Simulation summary

According to r2SCAN, the (10-10) surface of Ta2N (space group P-3m1) (13.4 Å film) (remark: doubtful: it includes the strain energy of another functional's geometry) has a surface energy per unit area of 3.20 J/m^2.
At the PBE level, the (100) surface of MgCu2O3 (space group Pmmn) (8.1 Å film) shows a surface energy per unit area of 0.65 J/m^2.
At the PBEsol level, the (10-10) surface of delta′-NbN (space group P63/mmc) (10.3 Å film) (remark: doubtful: it includes the strain energy of another functional's geometry) shows a surface energy per unit area of 2.64 J/m^2.
At the PBE level, the (010) surface of Zr3WRu2Si3 (space group Amm2) (11.9 Å film) shows a surface energy per unit area of 2.47 J/m^2.
At the PBEsol level, the (110) face of ordered Sn₀.₅Si₀.₅O₂ (space group C222₁, no. 20) (10.2 Å thick film) shows a surface energy per unit area of 0.46 J/m^2.
According to WC, the (010) surface of Cu2Al5 (space group P-1) (5.7 Å film) (remark: doubtful: it includes the strain energy of another functional's geometry) has a surface energy per unit area of 1.05 J/m^2.
At the PBEsol level, the (001) face of AgZr₂ (space group I4/mmm, no. 139) (6.1 Å thick film) shows a surface energy per unit area of 2.43 J/m^2.
At the PBE level, the (100) face of WCrSi₄ (space group C2/m, no. 12) (11.5 Å thick film) (remark: doubtful: it includes the strain energy of another functional's geometry) shows a surface energy per unit area of 2.37 J/m^2.
According to BLYP, the (112̄0) face of LuYO₃ (space group P3m1, no. 156) (7.2 Å thick film) (remark: doubtful: it includes the strain energy of another functional's geometry) has a surface energy per unit area of 1.29 J/m^2.
According to PBEsol, the (010) face of titanium disilicide (space group Immm, no. 71) (11.9 Å thick film) (remark: doubtful: it includes the strain energy of another functional's geometry) has a surface energy per unit area of 2.08 J/m^2.
According to PBEsol+D3, the (100) face of Na₂MgCl₄ (space group Pbam, no. 55) (10.3 Å thick film) (remark: doubtful: it includes the strain energy of another functional's geometry) has a surface energy per unit area of 0.57 J/m^2.
At the RPBE level, the (110) face of HfPtS₂Se₂ (space group Imm2, no. 44) (5.3 Å thick film) (remark: doubtful: it includes the strain energy of another functional's geometry) shows a surface energy per unit area of 0.37 J/m^2.
According to r2SCAN, the (001) surface of FeMoSi2 (space group P21) (9.4 Å film) (remark: doubtful: it includes the strain energy of another functional's geometry) has a surface energy per unit area of 2.27 J/m^2.
According to PBEsol, the (001) surface of Ni3Sn4 (space group C2/m) (5.0 Å film) has a surface energy per unit area of 1.02 J/m^2.
At the MACE-MPA-0 (machine-learned potential) level, the (112̄0) face of RbLuSe₂ (space group R3̄m, no. 166) (4.2 Å thick film) shows a surface energy per unit area of 0.38 J/m^2.
According to SevenNet-0 (machine-learned potential), the (110) surface of Hf2TiN3 (space group I4/mmm) (8.9 Å film) has a surface energy per unit area of 1.23 J/m^2.
At the PET-MAD-S 1.6+D3(BJ) (machine-learned potential) level, the (100) face of ordered Cd₀.₅Zn₀.₅Te (space group Pmn2₁, no. 31) (9.0 Å thick film) shows a surface energy per unit area of 0.37 J/m^2.
At the SevenNet-0 (machine-learned potential) level, the (001) face of HfMoSi (space group Pnma, no. 62) (8.2 Å thick film) shows a surface energy per unit area of 2.27 J/m^2.
At the PBEsol level, the (010) surface of baddeleyite-type NbNO (space group P21/c) (5.0 Å film) shows a surface energy per unit area of 2.88 J/m^2.
According to PET-MAD-S 1.6 (machine-learned potential), the (100) face of FeB-type titanium monosilicide (6.5 Å thick film) has a surface energy per unit area of 2.68 J/m^2.
At the PET-OMat-S+D3(BJ) (machine-learned potential) level, the (010) surface of orthorhombic MgSiN2 (space group Pna21) (16.2 Å film) shows a surface energy per unit area of 2.44 J/m^2.
According to PBE, the (0001) face of phenacite-type germanium nitride (6.2 Å thick film) has a surface energy per unit area of 1.84 J/m^2.
According to PBE, the (11-20) surface of CuPt-ordered In2PAs (space group R3m) (8.5 Å film) (remark: doubtful: it includes the strain energy of another functional's geometry) has a surface energy per unit area of 0.49 J/m^2.
At the EAM (force field) level, the (110) face of Fe₂PtPd (space group Pmmm, no. 47) (6.5 Å thick film) shows a surface energy per unit area of 2.00 J/m^2.
At the PBEsol level, the (001) surface of hexagonal La2O3 (space group P-3m1) (18.1 Å film) shows a surface energy per unit area of 0.77 J/m^2.
According to TPSS, the (110) face of zinc selenide (8.0 Å thick film) (remark: doubtful: it includes the strain energy of another functional's geometry) has a surface energy per unit area of 0.29 J/m^2. Experiment gives it a surface energy of 0.6 J/m² ((110) face, fracture energy, fracture experiments).
At the MEAM (force field) level, the (010) face of NiCu₅ (space group C2/m, no. 12) (7.5 Å thick film) shows a surface energy per unit area of 1.44 J/m^2.
At the PET-MAD-S 1.6 (machine-learned potential) level, the (100) face of ordered PdGe₀.₅Si₀.₅ (space group P2₁, no. 4) (14.8 Å thick film) shows a surface energy per unit area of 0.74 J/m^2.
According to PBE, the (111) surface of Ba2Si (space group Fm-3m) (18.5 Å film) (remark: doubtful: it includes the strain energy of another functional's geometry) has a surface energy per unit area of 0.32 J/m^2.
According to MACE-MPA-0 (machine-learned potential), the (11-20) surface of SrAlSi (space group P-6m2) (10.6 Å film) has a surface energy per unit area of 0.90 J/m^2.
At the PBEsol level, the (112̄0) face of ordered In₀.₅Ga₀.₅P (space group P3m1, no. 156) (6.0 Å thick film) shows a surface energy per unit area of 0.68 J/m^2.
According to PBEsol, the (10-10) surface of ScAgGe (space group P-62m) (15.7 Å film) has a surface energy per unit area of 1.63 J/m^2.